Simulation summary

Task: estimate the WC result for Cu4PbGeS4Se2 (Cm) (remark: doubtful: it includes the strain energy of another functional's geometry).
Answer: enthalpy of mixing ΔH_mix from the Imm2 end members Cu2GeS2Se and Cu2PbS2Se 13.33 meV per atom